Computed values

## In2Ir3Zr2 (R-3m)
r2SCAN+D3(BJ)-ATM results
density of states within about 0.4 eV of the Fermi energy: 0.306 states/eV per atom